Calculated properties

Compound; System; Theory; Remark; Result
biaxially strained H-covered Si(001)-(2×1), ε = +3.0%; reaction SiCl2(g) + H* → SiHCl2* (insertion in a surface bond) at a surface Si atom, 2.51 nm² surface cell; transition-state theory on ωB97M-V//r2SCAN+rVV10 with a CCSD(T) cluster correction; not checked against measurements; "log10 of the rate constant of crossing the barrier in s⁻¹ (from the adsorbed state, 800 °C) 8.8; log10 of the rate constant of crossing the barrier in s⁻¹ (from the adsorbed state, 1000 °C) 9.3"
silanol-terminated alpha-cristobalite SiO2 (101) surface, 4.9 OH nm⁻², all single silanols; etch step (*O)3Si(OH) + HF(g) + HF(g) → (*O)2SiF(OH) + *OH + HF(g) (HF breaking the Si-O back bond, with a second HF as the proton's relay), 1.63 nm² surface cell; transition-state theory on rev-vdW-DF2//r2SCAN+rVV10; r2SCAN+rVV10 missed its lab check on barriers; "log10 of the rate constant of crossing the barrier in s⁻¹ (from the adsorbed state, 25 °C) -10.0; log10 of the rate constant of crossing the barrier in s⁻¹ (from the adsorbed state, 250 °C) -0.5; log10 of the rate constant of crossing the barrier in s⁻¹ (from the adsorbed state, 600 °C) 4.5"
strained Si0.5Ge0.5(001)-(2×1):H, lattice-matched in plane to Si (−2.0%), with the reaction site excluded from the H coverage; "reaction SiHCl3(g) → SiHCl2* + Cl* (dissociative adsorption; SiHCl2 goes to the Ge atom and Cl to the Si atom) at the two atoms of one dimer (bare Si and bare Ge), 2.36 nm² surface cell"; transition-state theory on rev-vdW-DF2//r2SCAN+rVV10; "r2SCAN+rVV10 missed its lab check on barriers; a barrierless path may exist; one random arrangement of the alloy"; "log10 of the rate constant of crossing the barrier in s⁻¹ (from the adsorbed state, 800 °C) 10.0; log10 of the rate constant of crossing the barrier in s⁻¹ (from the adsorbed state, 1000 °C) 10.3"